Simulation summary

Crystal; Space group; Functional; Remark; Formation energy [eV per atom]
Mo3VS2Se6; Pm, no. 6; rev-vdW-DF2; -; -0.8
GdMoO4; I41/amd, no. 141; DFT-HSE06; doubtful: it includes the strain energy of another functional's geometry; -2.6
Ag7In; Fmmm; DFT-PBEsol; -; 0.0
Mg3Al2P4; C2/c, no. 15; r2SCAN+rVV10; doubtful: it includes the strain energy of another functional's geometry; -0.7
Y2N; P63mc, no. 186; DFT-PBEsol; -; -1.2
FeRh3Al2; P4/mmm; DFT (LDA); -; -0.7
CrPt4PdP; P4/mmm, no. 123; r2SCAN+rVV10; doubtful: it includes the strain energy of another functional's geometry; -0.4
Li3CrH6; C2/m, no. 12; DFT-PBEsol; -; -0.2
MnCo4MgAl2; Pmmm, no. 47; PET-OMat-S (machine-learned potential); -; -0.3
Pu4YCo3; I4/mcm, no. 140; AM05; doubtful: it includes the strain energy of another functional's geometry; -0.1
Na2BeSnP2; P3m1; DFT-HSE06; -; -0.4
AgGe2As3; Imm2; DFT-r2SCAN; -; 0.0